Formula & Case & Theory & Remark & Contrib. of named motion to band [%] \\
\hline
Si(001)(2×1)-H & band of the twist of BH2 bonded to Ge and Si (mixed with the Ge-B stretch of BH2 bonded to Ge and Si; the higher in wavenumber of 2 such; one mode per cell) at the reacting site after the step BH3(g) + H* → BH2* + H2(g) (at a surface Ge atom next to Si), 2.4 nm² surface cell & r²SCAN+rVV10 & the product may have lower forms & 46 \\
a-SiO$_{2}$ terminated by OH at an areal density of 4.1 nm⁻² & band of the rock of SiH3 bonded to O (2 modes per cell) at the reacting site before the step O-H* + O-SiH3* → (O)2SiH2* + H2 (earlier: SiH3(NiPr2) binds at O-H and loses NiPr2 as HNiPr2), 1.5 nm² surface cell & r²SCAN+rVV10 & one small patch, and a learned potential made the glass; less sure, as it couples to atoms that were held & 75 \\
hydroxylated (-111)-oriented monoclinic HfO$_{2}$ surface with 2.3 × 10¹⁴ terminal and 2.3 × 10¹⁴ bridging OH per cm² & band of the torsion of OH bonded to Hf (mixed with the bend of OH bonded to two Hf; one mode per cell) at the reacting site after the step (O)2HfCl2* + H2O → (O)2HfCl(OH)* + HCl (earlier: HfCl4 binds at O-H and loses Cl as HCl, then the grafted group loses Cl as HCl to another O-H), 1.3 nm² surface cell & r²SCAN+rVV10 & the product may have lower forms & 55 \\
OH-terminated α-Al$_{2}$O$_{3}$(0001) with 15.3 bridging OH nm⁻² & band of the antisymmetric Al-O stretch of OH bonded to two Al (mixed with the skeletal bend at Al bonded to six O; bend of OH bonded to two Al; one mode per cell) at the reacting site after the step O-H* + O-HfCl3* → (O)2HfCl2* + HCl (earlier: HfCl4 binds at O-H and loses Cl as HCl), 1.4 nm² surface cell & r²SCAN+rVV10 & the product may have lower forms; less sure, as it couples to atoms that were held & 27 \\
β-Si3N4(0001) with 6.0 NH2 and 6.0 NH per nm² & band of the umbrella of CH3 bonded to Si (2 modes per cell) at the reacting site after the step N-H* + SiMe3(NMe2) → N-SiMe2(NMe2)* + CH4, 1.5 nm² cell & r²SCAN+rVV10 & the product may have lower forms & 80 \\